Calculated properties

Calculations on the 119Sn Mössbauer effect in BaRhSn (No. 129) with r2SCAN meta-GGA yield an isomer shift (IS) at the Sn site relative to CaSnO$_{3}$ or SnO$_{2}$ of 1.84 mm/s, a QS(Sn) of 0.10 mm/s, a principal EFG component V$_{zz}$ at the Sn site of -1.24 ×10²¹ V/m² and a quadrupole asymmetry parameter for tin of 0.00.
With r2SCAN meta-GGA, we obtain for the 119Sn Mössbauer effect in MnSn$_{2}$ (No. 140) an isomer shift (IS) at the Sn site relative to CaSnO$_{3}$ or SnO$_{2}$ of 2.28 mm/s and a QS(Sn) of 1.06 mm/s.
With r2SCAN meta-GGA, we obtain for the 119Sn Mössbauer effect in AgGa$_{2}$Sn$_{2}$ (No. 127) an isomer shift (IS) at the Sn site relative to CaSnO$_{3}$ or SnO$_{2}$ of 2.88 mm/s, a QS(Sn) of -0.66 mm/s, a principal EFG component V$_{zz}$ at the Sn site of 7.95 ×10²¹ V/m² and a quadrupole asymmetry parameter for tin of 0.06.
Calculations on the 119Sn Mössbauer effect in Mg$_{2}$SnGeN$_{4}$ (No. 31) with r2SCAN meta-GGA yield an isomer shift (IS) at the Sn site relative to CaSnO$_{3}$ or SnO$_{2}$ of 0.93 mm/s, a QS(Sn) of -0.35 mm/s, a principal EFG component V$_{zz}$ at the Sn site of 4.16 ×10²¹ V/m² and a quadrupole asymmetry parameter for tin of 0.30.
With r2SCAN meta-GGA, we obtain for the 119Sn Mössbauer effect in Y$_{3}$SnN (No. 221) an isomer shift (IS) at the Sn site relative to CaSnO$_{3}$ or SnO$_{2}$ of 1.60 mm/s and a QS(Sn) of 0.00 mm/s.
With r2SCAN meta-GGA, we obtain for the 119Sn Mössbauer spectrum of SnGe2O6 (C2/c) an isomer shift (IS) at the Sn site relative to CaSnO$_{3}$ or SnO$_{2}$ of 0.02 mm/s, a QS(Sn) of 0.55 mm/s, a principal EFG component V$_{zz}$ at the Sn site of -6.35 ×10²¹ V/m² and a quadrupole asymmetry parameter for tin of 0.54.
Calculations on the 119Sn Mössbauer effect in ScPtCuSn (No. 216) with r2SCAN meta-GGA yield an isomer shift (IS) at the Sn site relative to CaSnO$_{3}$ or SnO$_{2}$ of 1.34 mm/s and a QS(Sn) of 0.00 mm/s.
Calculations on the 119Sn Mössbauer effect in Li$_{3}$Pu$_{3}$SnS$_{8}$ (No. 166) with r2SCAN meta-GGA yield an isomer shift (IS) at the Sn site relative to CaSnO$_{3}$ or SnO$_{2}$ of 1.30 mm/s, a QS(Sn) of 0.13 mm/s, a principal EFG component V$_{zz}$ at the Sn site of -1.61 ×10²¹ V/m² and a quadrupole asymmetry parameter for tin of 0.00.
Calculations on the 119Sn Mössbauer effect in Fr$_{2}$SnTe$_{2}$Se (No. 12) with r²SCAN+rVV10 yield an isomer shift (IS) at the Sn site relative to CaSnO$_{3}$ or SnO$_{2}$ of 1.67 mm/s, a QS(Sn) of 1.09 mm/s, a principal EFG component V$_{zz}$ at the Sn site of -12.0 ×10²¹ V/m² and a quadrupole asymmetry parameter for tin of 0.78.
Calculations on the 119Sn Mössbauer spectrum of CaIrSn (P-62m) with r2SCAN meta-GGA yield an isomer shift (IS) at the Sn site relative to CaSnO$_{3}$ or SnO$_{2}$ of 1.71 mm/s, a QS(Sn) of 0.49 mm/s, a principal EFG component V$_{zz}$ at the Sn site of -5.82 ×10²¹ V/m² and a quadrupole asymmetry parameter for tin of 0.39.
Calculations on the 119Sn Mössbauer spectrum of SrMg2Cu2Sn2 (R-3m) with r2SCAN meta-GGA yield an isomer shift (IS) at the Sn site relative to CaSnO$_{3}$ or SnO$_{2}$ of 1.76 mm/s, a QS(Sn) of -0.17 mm/s, a principal EFG component V$_{zz}$ at the Sn site of 2.07 ×10²¹ V/m² and a quadrupole asymmetry parameter for tin of 0.00.
Calculations on the 119Sn Mössbauer effect in SrSn$_{2}$ (No. 164) with r2SCAN meta-GGA yield an isomer shift (IS) at the Sn site relative to CaSnO$_{3}$ or SnO$_{2}$ of 2.11 mm/s, a QS(Sn) of 0.62 mm/s, a principal EFG component V$_{zz}$ at the Sn site of -7.52 ×10²¹ V/m² and a quadrupole asymmetry parameter for tin of 0.00.
With r2SCAN meta-GGA, we obtain for the 119Sn Mössbauer effect in Pt$_{2}$NiSn (No. 139) an isomer shift (IS) at the Sn site relative to CaSnO$_{3}$ or SnO$_{2}$ of 1.13 mm/s, a QS(Sn) of 0.21 mm/s, a principal EFG component V$_{zz}$ at the Sn site of -2.52 ×10²¹ V/m² and a quadrupole asymmetry parameter for tin of 0.00.
With r2SCAN meta-GGA, we obtain for the 119Sn Mössbauer effect in Ag$_{2}$AuSn$_{2}$ (No. 2) an isomer shift (IS) at the Sn site relative to CaSnO$_{3}$ or SnO$_{2}$ of 2.35 mm/s, a QS(Sn) of 0.37 mm/s, a principal EFG component V$_{zz}$ at the Sn site of -4.26 ×10²¹ V/m² and a quadrupole asymmetry parameter for tin of 0.49.
Calculations on the 119Sn Mössbauer effect in Ti$_{6}$Zn$_{5}$Sn (No. 65) with r2SCAN meta-GGA yield an isomer shift (IS) at the Sn site relative to CaSnO$_{3}$ or SnO$_{2}$ of 1.60 mm/s, a QS(Sn) of 1.10 mm/s, a principal EFG component V$_{zz}$ at the Sn site of -13.3 ×10²¹ V/m² and a quadrupole asymmetry parameter for tin of 0.04.
Calculations on the 119Sn Mössbauer effect in LaSn$_{2}$Bi (No. 123) with r²SCAN+rVV10 yield an isomer shift (IS) at the Sn site relative to CaSnO$_{3}$ or SnO$_{2}$ of 2.55 mm/s, a QS(Sn) of -1.40 mm/s, a principal EFG component V$_{zz}$ at the Sn site of 16.8 ×10²¹ V/m² and a quadrupole asymmetry parameter for tin of 0.00.
Calculations on the 119Sn Mössbauer effect in La$_{2}$Cu$_{4}$ZnSn (No. 164) with r2SCAN meta-GGA yield an isomer shift (IS) at the Sn site relative to CaSnO$_{3}$ or SnO$_{2}$ of 1.53 mm/s, a QS(Sn) of 0.25 mm/s, a principal EFG component V$_{zz}$ at the Sn site of -2.99 ×10²¹ V/m² and a quadrupole asymmetry parameter for tin of 0.00.
Calculations on the 119Sn Mössbauer effect in TmPdSn (No. 62) with r2SCAN meta-GGA yield an isomer shift (IS) at the Sn site relative to CaSnO$_{3}$ or SnO$_{2}$ of 1.63 mm/s, a QS(Sn) of -1.00 mm/s, a principal EFG component V$_{zz}$ at the Sn site of 12.1 ×10²¹ V/m² and a quadrupole asymmetry parameter for tin of 0.03.
With r²SCAN+rVV10, we obtain for the 119Sn Mössbauer effect in Y$_{8}$Sn$_{3}$Te$_{4}$S (No. 166) an isomer shift (IS) at the Sn site relative to CaSnO$_{3}$ or SnO$_{2}$ of 1.87 mm/s, a QS(Sn) of -0.08 mm/s, a principal EFG component V$_{zz}$ at the Sn site of 0.88 ×10²¹ V/m² and a quadrupole asymmetry parameter for tin of 0.66.
Calculations on the 119Sn Mössbauer effect in SnSO$_{4}$ (No. 62) with r²SCAN+rVV10 yield an isomer shift (IS) at the Sn site relative to CaSnO$_{3}$ or SnO$_{2}$ of 4.00 mm/s, a QS(Sn) of 1.37 mm/s, a principal EFG component V$_{zz}$ at the Sn site of -16.6 ×10²¹ V/m² and a quadrupole asymmetry parameter for tin of 0.06.
With r²SCAN+rVV10, we obtain for the 119Sn Mössbauer effect in Ba$_{3}$In$_{2}$SnBi$_{6}$ (No. 164) an isomer shift (IS) at the Sn site relative to CaSnO$_{3}$ or SnO$_{2}$ of 2.88 mm/s, a QS(Sn) of 0.40 mm/s, a principal EFG component V$_{zz}$ at the Sn site of -4.85 ×10²¹ V/m² and a quadrupole asymmetry parameter for tin of 0.00.
Calculations on the 119Sn Mössbauer effect in Sc$_{2}$Hf$_{2}$Sn$_{2}$N (No. 139) with r2SCAN meta-GGA yield an isomer shift (IS) at the Sn site relative to CaSnO$_{3}$ or SnO$_{2}$ of 1.74 mm/s, a QS(Sn) of 0.35 mm/s, a principal EFG component V$_{zz}$ at the Sn site of -4.28 ×10²¹ V/m² and a quadrupole asymmetry parameter for tin of 0.00.
Calculations on the 119Sn Mössbauer effect in AgSn$_{4}$ (No. 125) with r2SCAN meta-GGA yield an isomer shift (IS) at the Sn site relative to CaSnO$_{3}$ or SnO$_{2}$ of 2.72 mm/s, a QS(Sn) of -0.51 mm/s, a principal EFG component V$_{zz}$ at the Sn site of 6.13 ×10²¹ V/m² and a quadrupole asymmetry parameter for tin of 0.08.
Calculations on the 119Sn Mössbauer spectrum of KCrSnTe3 (P21/m) with r²SCAN+rVV10 yield an isomer shift (IS) at the Sn site relative to CaSnO$_{3}$ or SnO$_{2}$ of 2.91 mm/s, a QS(Sn) of 1.02 mm/s, a principal EFG component V$_{zz}$ at the Sn site of -12.3 ×10²¹ V/m² and a quadrupole asymmetry parameter for tin of 0.11.